Simulation summary

With rev-vdW-DF2//r2SCAN+rVV10, we obtain for the reaction O-H* + Cu(hfac)2 → O-Cu(hfac)* + Hhfac (first ligand exchange) on hydroxyl-covered α-Al2O3(0001) surface bearing 15.3 bridging OH groups nm⁻² (slab model with a 1.37 nm² lateral cell) (remark: r2SCAN+rVV10 missed its lab check on barriers; crowded by its periodic images) a forward reaction barrier from the adsorbed state of 1.23 eV, an apparent activation energy (TS relative to the separated reactants) of -0.39 eV and a reverse barrier from the adsorbed products of 0.14 eV.

With r²SCAN, we obtain for an O_S-F_S pair in 2H-molybdenum disulfide (2H polytype, at the measured lattice, charge 0, Cs symmetry, local vibrational mode: the 2nd highest of 4) a ν_harm(¹⁸O) − ν_harm(¹⁶O) for isotopic substitution of the defect O of -25.4 cm^-1.

With rev-vdW-DF2//r2SCAN+rVV10, we obtain for the reaction Al* + 3 F* + DME(g) → Al vacancy + AlF3(DME)(g) (DME = 1,2-dimethoxyethane) at a top Al atom (originally bonded to 6 F) on α-AlF3(01-12) at its sixfold site (1.92 nm² cell) (remark: not checked against measurements) a ΔE_rxn per atom removed (overall reaction) of 3.33 eV.

Calculations on gallium substituting for aluminum near the interface of amorphous Al2O3 on amorphous In3GaZn2O8 (distance to interface 1 = 5.1 Å, in a-Al2O3, O coordination number 5) with TASK (remark: one site in one model; shallow levels aren't counted) yield a stable charge state across the a-In3GaZn2O8 band gap of 0.00 e.

Calculations on the ligand transfer F* + Al(C2H5)3 → C2H5* + AlF(C2H5)2, which hands C2H5 to a top In atom (originally bonded to 6 F) on InF3(01-12) slab (periodic surface cell, 1.17 nm² in area) with r2SCAN+rVV10 (remark: not checked against measurements) yield a reactant adsorption energy before reaction (negative means binding) of -2.32 eV, a ΔE_rxn (separated reactants → separated products) of -0.57 eV, an energy change from the separated reactants to the products as adsorbed, desorption not included of -2.33 eV, a desorption energy of the product molecule of 1.76 eV and a ΔE (separated reactants → separated products, most stable surface structure found) of -0.73 eV.

Calculations on hydrogen interstitial defect in amorphous In-Hf-Zn oxide of metal composition In:Hf:Zn = 3:1:2 (S1 (145-atom structural model)) with r2SCAN + transition-state theory (remark: a learned potential made the glass; not checked against measurements) yield a proton/deuteron diffusivity ratio (100 °C) of 2.1, a proton/deuteron diffusivity ratio (200 °C) of 1.9, a proton/deuteron diffusivity ratio (300 °C) of 1.7 and a proton/deuteron diffusivity ratio (400 °C) of 1.6.

Calculations on F on C's site next to a vacancy of C in 4H-SiC (P63mc) (on the quasi-cubic site of C and the quasi-cubic site of C, net spin 1 μB at charge +2 and 0 μB at charge +1, in a metastable form at charge +1) with HISS (remark: such barriers missed their lab check, and real ones can be far lower) yield an activation barrier for capture of an electron at charge +2, Marcus model of 0.91 eV, a classical hole capture barrier at charge +1 from the configuration coordinate diagram of 1.19 eV and a Marcus barrier height for hole trapping at the defect with charge +1 of 0.52 eV.

Calculations on an O atom (bonded to 2 In, 1 Ga and 1 Zn; 3.36 Å from the defect) at interstitial H (charge +1; as a hydroxyl; nearest metals Ga at 2.4 Å, Zn at 2.4 Å, Ga at 2.9 Å, Zn at 3.0 Å and In at 3.3 Å) in non-crystalline In–Ga–Zn oxide with [In]:[Ga]:[Zn] = 2:1:2 with r²SCAN (remark: such values missed their lab check; a learned potential made the glass) yield an electric quadrupole coupling constant C_Q of the O-17 nucleus of -2.49 MHz and an asymmetry parameter η of the electric field gradient tensor of 0.50.

With ωB97M-V//ωB97X-D3(BJ), we obtain for the abstraction reaction OH + Cu(Me-amd) → H2O + Cu(CH3NC(CH2)NCH3) (gas phase) (Me-amd: N,N'-dimethylacetamidinate) (remark: this method missed its lab check on activation energies) a Δ‡H at 298 K (doublet PES, referenced to separated reactants) of -65.7 kJ mol⁻¹.

Calculations on a single Zn adatom at a close-packed step on the Rh(100) surface with GGA-PBEsol yield an adsorption energy difference between the foot of the step and the terrace (step minus terrace, negative if the step is favored) of -0.329 eV.

Calculations on SiH2(NEt2)2 adsorbed on a free monolayer of WSe2 (molecularly adsorbed at 0.66 per nm²) with RPBE-D3//r2SCAN+rVV10 (remark: not checked against measurements) yield an adsorption energy (negative if bound) of -0.78 eV.

With HSE, we obtain for an O vacancy with added F near the interface of Hf0.5Zr0.5O2/SiO2 on Si(001) (0.1 Å into the amorphous Hf0.5Zr0.5O2 from interface 2, the first interface of SiO2 with Hf0.5Zr0.5O2) (remark: one site in one model; not checked against measurements) a dissociation energy to release a free F atom with the Fermi level at the CBM of Si (positive if bound) of 5.22 eV.

Calculations on substitutional In on the Ta site in amorphous Ta4N (avg. over sites) with RPBE on r2SCAN geometries (remark: not checked against measurements; a learned potential made the glass; only 2 sites gave a value; sites were chosen for an easy hop of the host's atom) yield a binding energy of the solute–V_Ta pair at neighbouring sites (positive = bound) of 0.19 eV, an E_m into a neighbouring V_Ta of 0.72 eV and a ΔQ relative to Ta self-diffusion (ΔE_m − E_b, vacancy mechanism, E_b > 0 for attraction) of -0.49 eV.

Calculations on an ordered monolayer of the phosphonic acid C18H39O3P (R-PO(OH)2 → RPO3H* + ½ H2, R = octadecyl) on clean NiAl(110) surface (4.33 molecules/nm², 1 per cell) with optB88-vdW on rev-vdW-DF2 geometries (remark: this kind of calculation missed its lab check; such changes were mostly too negative; noisy by about 0.05 eV) yield a work function shift ΔΦ on coating of -1.92 eV.

Calculations on the Cu_Mo substitutional defect at the (103) symmetric [010]-tilt grain boundary in C11b MoSi2 (substitutional at the most open Mo site, one solute per 0.99 nm²) with r²SCAN (remark: not checked against measurements) yield a segregation energy relative to a substitutional site in bulk MoSi2 (negative = favorable segregation) of -0.67 eV.

With r2SCAN with HSE06 band edges, we obtain for a Mn_i center in gallium phosphide (remark: a lower state may be missing) a most positive stable charge state of 2 e and a q_min (lowest stable charge state) of 0.00 e.

With r2SCAN with HSE06 band edges, we obtain for a Re_Ti center in cubic perovskite strontium titanate (remark: a charge may not be stable; such peaks were too low in GaN) an E_em (radiative h⁺ capture, initial charge +2) of 1.25 eV.

With harmonic transition-state theory on optB88-vdW//rev-vdW-DF2, we obtain for the reaction Mo(PhMe)2* → Mo(PhMe)* + PhMe* on Mo(110) precovered with 9.1 O per nm² (slab area 1.75 × 10⁻¹⁴ cm² per cell) (remark: the same calculation in rev-vdW-DF2 missed its lab check on clean surfaces' barriers; includes a transfer of charge that depends on the cell, and is probably overstated; the barrier may be too high, as the path starts above the reactants' lowest state; the path may rise further; only an estimate, as no saddle converged; may be too fast, as any rise to the separated fragments isn't counted) a log10(k_1/s⁻¹), forward step, T = 200 °C of -7.3, a log10(k_1/s⁻¹), forward step, T = 300 °C of -4.0 and a log10(k_1/s⁻¹), forward step, T = 400 °C of -1.6.

With RPBE, we obtain for In (I4/mmm) (body-centred tetragonal structure, in shear on (011) along [100], other stresses relaxed) (remark: in r2SCAN the structure is unstable, or nearly so, even before it's strained; so low a stress is rough, and there may be a later peak) a shear component of the Cauchy stress at an imposed shear strain of 1.4% of 0.02 GPa, a shear component of the Cauchy stress at an imposed shear strain of 3.5% of 0.03 GPa, a shear component of the Cauchy stress at an imposed shear strain of 7% of 0.11 GPa, a shear component of the Cauchy stress at an imposed shear strain of 10.5% of 0.24 GPa, a shear component of the Cauchy stress at an imposed shear strain of 14% of 0.37 GPa and a shear component of the Cauchy stress at an imposed shear strain of 17.5% of 0.44 GPa.

With RPBE, we obtain for a Ge dangling bond backed by two Si and one Ge near the interface of SiO2 on relaxed Si0.5Ge0.5(001) (0.5 Å into the Si0.5Ge0.5 from interface 2, total charge 0, reaction: Ge• + HF → Ge-F + H) (remark: one path at one site in one model; the released atom ends up bonded, not free; not checked against measurements) an energy barrier from the initial state to the transition state of 0.94 eV, an energy of the transition state relative to the final state of 1.06 eV and an energy of the final state relative to the initial state of -0.13 eV.

With LC-ωPBE + transition-state theory with a kT/h prefactor, we obtain for a Si dangling bond (backed by three Si, a centre of the Pb family) near the interface of SiO2 on (001)-oriented Si (0.9 Å into the Si from interface 1, total charge 0, reaction: Si• + H2 → Si-H + H) (remark: one path at one site in one model; the released atom ends up bonded, not free; the same calculation in HSE06 missed its lab check) a log10 of the ZPE-corrected forward rate constant in s⁻¹ at 125 °C of 3.9 and a log10 of the ZPE-corrected forward rate constant in s⁻¹ at 400 °C of 7.8.

With r²SCAN, we obtain for an In atom (neighbours O at 2.13, 2.18, 2.22, 2.40 and 2.44 Å; H at 1.81 Å; nearest metal In at 3.05 Å; 1.81 Å from the defect) at interstitial H (charge -1; as H on metal; nearest metals In at 1.8 Å, In at 2.0 Å, In at 2.9 Å, In at 3.1 Å and In at 3.1 Å) in non-crystalline In2O3 (remark: not checked against measurements; a learned potential made the glass; usually not the lowest form at this charge; includes a lasting rearrangement of the glass; without the cell's charged background, about 0.2 eV higher per unit of positive charge; with the core hole its sign may differ) an In 1s BE shift (initial state only) vs. mean In BE of the defect-free film of 0.38 eV and an initial-state contribution to the In 1s binding energy shift, referenced to the same atom with no defect present of 0.14 eV.

With GGA-PBEsol, we obtain for Pt transport along the coincidence interface of Rh(111) with α-Al2O3(0001), Al-terminated (3:1 coincidence cell, rotation angle 30°, Al2O3 strained by -2.2% and -2.2%) (remark: the same calculation in r2SCAN missed its lab check; an idealized interface; the cell's two interfaces act on each other across the thin layer) a segregation energy referenced to the solute's lowest-energy site in bulk Rh (negative values favor segregation) of 0.02 eV.

With B3LYP-D4/C-PCM, we obtain for the reaction intermediate for oxidation of the Ge-Si bond in Ge(OH)3-SiH3 (SiGe cluster) by aqueous ClO⁻ (3 further explicit waters, etchant at 1 mol/L, multistep oxidation; at this point: with the bond whole) a length of the Ge–Si bond to the leaving group of 2.473 Å.